Computed values

* LuSBr (Pmmn), P substituting for S, 1 in 8: BEEF-vdW net spin magnetic moment per cell 0.999 μ_B, maximum spin magnetic moment on a single atom 0.313 μ_B
* orthorhombic Li2SrAsH (Cmcm, orthorhombic): LDA calculated bandgap energy 1.1 eV
* rhombohedral SrMoF6 (R-3, rhombohedral), In-for-Mo substitution, 1 in 4: HSE06 DOS within ~0.4 eV of EF 0.134 states/eV per atom, electron spin polarization in an energy window around EF 100 %, net spin magnetic moment per cell 5 μ_B, maximum spin magnetic moment on a single atom 1.051 μ_B
* orthorhombic Ti3NSe (Cmcm, orthorhombic): r²SCAN ΔEf -1.4 eV atom⁻¹
* triclinic Ge23Se (P1, triclinic), middle pair: LDA (remark: doubtful: it includes the strain energy of another functional's geometry) pairwise interaction energy ΔE_int (positive = repulsive) -0.345 eV
* monoclinic Pd8Cu3 (C2/m, monoclinic): HSE06 (remark: doubtful: it includes the strain energy of another functional's geometry) ΔEf -0.1 eV atom⁻¹
* monoclinic Ca2ScMoO6 (C2/m, monoclinic): GGA-PBEsol compression modulus 164 GPa
* monoclinic Y3FeAg (P21/m, monoclinic): r²SCAN DOS within ~0.2 eV of EF 1.021 states/eV per atom
* monoclinic Pd5Au2Te (C2/m, monoclinic), Ag-for-Pd substitution (next to 8 Pd and 4 Te), 1 in 20: r2SCAN+SOC DOS within ~0.4 eV of EF 0.545 states/eV per atom
* rhombohedral HgIn4P4S (R3m, rhombohedral), As-for-S substitution, 1 in 4: BEEF-vdW (remark: doubtful: it includes the strain energy of another functional's geometry) ΔE_sub 1.6 eV
* Hf2TiN (Immm), (100) surface, 11.3 Å film: r2SCAN+D3(BJ)-ATM DOS within ~0.2 eV of EF 0.831 states/eV per atom
* (010)-oriented monoclinic K2BeO2 surface (P21/c, monoclinic), 5.7 Å film: GGA-PBEsol avg. NN distance rNN 1.890 Å, vertical distance between the film's topmost and bottommost nuclei 5.327 Å, shortest interatomic distance 1.484 Å
* tetragonal UReO6 (P4/mmm, tetragonal): HSE06 DOS within ~0.4 eV of EF 0.338 states/eV per atom
* Cd4ZnS4Te (R3m), (11-20) surface, 8.3 Å film: r2SCAN+D3(BJ) surface formation energy 0.4 J/m2
* monoclinic ordered InCl0.6I0.4 (C2/m, monoclinic): HSE06 calculated minimum direct band gap 1.975 eV
* MnGa12 (Im-3), Fe substituting for Mn, 1 in 4: r²SCAN ΔE_sub 0.5 eV
* rhombohedral lithium hexachloroiridate(IV) (R-3, rhombohedral), ultrathin sheet, 1 layer: rMS-RPBEl workfunction 6.8 eV
* monoclinic LaY3Lu4O12 (Pm, monoclinic): HSEsol median of the optical transition energies 10.34 eV
* cubic K3NaNb4O12 (Im-3m, cubic): SevenNet-l3i5+D3(BJ) (machine-learned potential) compression modulus 182 GPa
* orthorhombic Cs2NiBi2 (Cmcm, orthorhombic): r²SCAN lattice constant a 7.903 Å, lattice parameter b 14.83 Å, unit cell dimension c 6.805 Å, ρ 6.184 g/cm^3, avg. NN distance rNN 3.029 Å, average nearest-neighbor distance around Cs (CN = 2) 3.644 Å
* Rb5AuO2Te (P4/mmm): r2SCANh volume 34 Å³/atom
* (101)-oriented tetragonal Ag4Sn surface (I4/m, tetragonal), 10.6 Å film: HSE06 calculated bandgap energy 0.0 eV
* hexagonal Pt2Pd7 (P-62m, hexagonal): HISS calculated bandgap energy 0.0 eV
* Sc2Rh5CuB2 (P4/mbm), neutral Sc-on-Rh antisite (4-fold site), 40-atom cell: HISS DOS within ~0.4 eV of EF 0.303 states/eV per atom